Task: estimate the r2SCAN+rVV10 result for MeSH adsorbed on amorphous SiO2 with 4.1 F per nm² (molecularly adsorbed at 0.69 per nm²) (remark: one small patch, and a learned potential made the glass; the surface is metastable, as it has a lower form).
Answer: closest nonbonded contact between adsorbate S and surface F 3.05 angstrom, largest adsorption-induced change in S-C bond length 0.001 angstrom, largest adsorption-induced change in C-H bond length 0.001 angstrom and largest adsorption-induced change in S-H bond length 0.000 angstrom